## pristine Al(111), surface Al atom (bonded to 8 Al, and to C of the adsorbate; 0.2 Å above the adsorbate-free surface's top heavy atom; one of 2 alike) beside the adsorbed product of the step Me* → CH2* + H* (earlier: Me is adsorbed alone), coverage 0.91 per nm²
PBEsol ΔSCF on r2SCAN+rVV10 geometries results
remark: its lab check passed, but had no case like this; the product may have lower forms
core-level Al 2p3/2 binding energy (from the Fermi level, calibrated to one measured line): 72.70 eV
core-level Al 2p3/2 binding-energy shift (relative to the substrate's own line): 0.05 eV

## clean α-Al2O3(0001), surface Al atom (bonded to 3 O, and to O of the adsorbate; 0.5 Å above the adsorbate-free surface's top heavy atom) beside intact adsorbed HCHO, coverage 0.73 per nm²
PBEsol ΔSCF on r2SCAN+rVV10 geometries results
remark: its calibration, in a metal, may not carry over
core-level Al 2p3/2 binding energy (from the vacuum level of the adsorbate-free surface, calibrated to one measured line): 78.39 eV

## F/AlN(0001) at θ = 0.75 F per surface Al, surface Al atom (bonded to 3 N, and to O of the adsorbate; 1.8 Å below the adsorbate-free surface's top heavy atom; one of 2 alike) beside intact adsorbed MoO2Cl2, coverage 1.00 per nm²
HSE06 ΔSCF on r2SCAN+rVV10 geometries results
remark: its lab check passed, but had no case like this; the slab has an unscreened polarization field; the slab's own field lowers the top's lines by roughly 0.55 eV against the substrate's; its calibration, in a metal, may not carry over; a bond of the surface opens
core-level Al 2p3/2 binding energy (from the vacuum level of the adsorbate-free surface, calibrated to one measured line): 80.25 eV